LaAg3Sb2 in P4/nmm, #129 by r²SCAN+rVV10 -> density 8.40 g/cm³, energy relative to the most stable decomposition products 11 meV/atom, cohesive energy 3.78 eV atom⁻¹, electronic DOS g(EF) 0.22 per eV per atom
CaCu3O4 in Pm-3n by DFT (r2SCAN) -> density 5.74 g/cm³, energy relative to the most stable decomposition products -13 meV/atom, cohesive energy 4.54 eV atom⁻¹
Zr3CO4 in Pnma, #62 by r²SCAN+rVV10 -> density 6.53 g/cm³, energy relative to the most stable decomposition products 216 meV/atom, cohesive energy 7.52 eV atom⁻¹
Zr3Mn3N in Fd-3m, #227 by DFT (r2SCAN) -> density 6.68 g/cm³, energy relative to the most stable decomposition products -7 meV/atom, cohesive energy 5.20 eV atom⁻¹, electronic DOS g(EF) 0.61 per eV per atom
CsNdCdTe3 in Cmcm, #63 by r²SCAN+rVV10 -> density 5.58 g/cm³, energy relative to the most stable decomposition products -23 meV/atom [experimental value: density 5.596 g/cm³ (orthorhombic, calculated from X-ray cell)]
Ti5VNi4 in P4/m, #83 by DFT (r2SCAN) -> density 6.32 g/cm³, energy relative to the most stable decomposition products 26 meV/atom, cohesive energy 4.97 eV atom⁻¹, electronic DOS g(EF) 0.60 per eV per atom
CoGe2S4 in C2, #5 by DFT (r2SCAN) -> density 3.52 g/cm³, energy relative to the most stable decomposition products 137 meV/atom, cohesive energy 3.77 eV atom⁻¹
YMnO2(BO3) in Pnna, #52 by r²SCAN+U -> density 4.52 g/cm³, energy relative to the most stable decomposition products 41 meV/atom
BN in Amm2 by DFT (r2SCAN) -> density 1.55 g/cm³, energy relative to the most stable decomposition products 99 meV/atom, cohesive energy 6.77 eV atom⁻¹ [experimental value: BN (cubic (c-BN), F-43m): density 3.49 g/cm³; BN (phase not stated): cohesive energy 309 kcal/mol]
GeMoO5 in P-1, #2, treated as non-magnetic by r²SCAN+rVV10 -> density 5.59 g/cm³, cohesive energy 5.44 eV atom⁻¹
MgGa2SiO6 in Cmcm, #63 by DFT (r2SCAN) -> density 4.78 g/cm³, cohesive energy 5.46 eV atom⁻¹
AlZr3N5 in P-6m2, #187 by DFT (r2SCAN) -> density 5.17 g/cm³, energy relative to the most stable decomposition products 299 meV/atom, cohesive energy 6.42 eV atom⁻¹